DFT results

r²SCAN-D4//PBE0-D3(BJ) predicts that gaseous RuOF (remark: a ground state's spin is unsure) has an energy of the quartet relative to the doublet of -3.8 kJ/mol.

r²SCAN gives the Ni vacancy on Ni-terminated δ-Ni2Si(100) (bulk-truncated surface, most stable termination) (remark: not checked against measurements; a lower path may exist) a jump attempt frequency across [010] in Vineyard's harmonic transition state theory of 210 THz and a modulus of the imaginary normal-mode frequency at the saddle-point configuration, across [010] of 2.2 THz.

HSE predicts that oxygen vacancy near the SiO2/GaN(1-100) interface (within a-SiO2, 3.5 Å beyond interface 2, first shell of 2 Si) (remark: one site in one model) has a net spin magnetic moment in charge state 0 of 0.00 μ_B and a shortest Si···Si separation across the vacancy, charge state 0 of 2.47 Å.

r²SCAN+rVV10 gives a surface Si atom (bonded to 4 Ni, and to O of the adsorbate; 0.2 Å above the adsorbate-free surface's top heavy atom) beside intact adsorbed Co(CO)3(NO) on clean (010)-oriented NiSi surface (Pnma convention, b shorter than a and c) (adsorbed at an areal density of 0.89/nm²) (remark: the thin slab distorts; the surface is metastable, as it has a lower form; partly dissociated, with a bond stretched by over 18%; a bond of the surface opens) a shortest Si–Ni bond length of 2.24 Å, a Si-Ni bond length (max) of 2.63 Å and a substrate–adsorbate bond distance d(Si–O) of 1.71 Å.

scalar-relativistic LDA predicts that an isolated neutral B–Ba atom pair (zero of energy at infinitely separated atoms, lowest electronic state obtained) (remark: not checked against measurements) has an energy relative to the separated atoms at R = 1 Å of 60.64 eV, an energy relative to the separated atoms at R = 1.1 Å of 39.48 eV, an energy relative to the separated atoms at R = 1.2 Å of 25.29 eV, an energy relative to the separated atoms at R = 1.3 Å of 16.03 eV, an energy relative to the separated atoms at R = 1.4 Å of 10.07 eV and an energy relative to the separated atoms at R = 1.5 Å of 6.175 eV.

CCSD(T)//ωB97X-D3(BJ) gives the VO2 + Cl⁺ + 2e⁻ channel in the electron ionization of gas-phase VO2Cl (remark: not checked against measurements; some of this molecule's thresholds have a large triples correction) a thermochemical reaction threshold ΔE(0 K) of 17.44 eV.

ωB97M-V//ωB97X-D3(BJ) predicts that InH2(OH2)⁻(g, loosely bound complex) → InH2⁻(g) + H2O(g) (remark: not checked against measurements) has a D(0 K) of 0.51 eV.

r²SCAN gives an O atom (neighbours Ga at 1.87 Å (which has 4 O), Ga at 1.89 Å (4 O), Ga at 1.90 Å (5 O); 2.65 Å from the defect) at an O vacancy (charge 0; the missing O was bonded to 3 Ga; nearest metals Ga at 1.5 Å, Ga at 1.6 Å, Ga at 2.5 Å, Ga at 3.3 Å and Ga at 3.3 Å) in Ga2O3 with an amorphous structure (remark: such values missed their lab check; a learned potential made the glass) a ¹⁷O quadrupole coupling constant (C_Q) of 6.12 MHz and a η_Q of 0.71.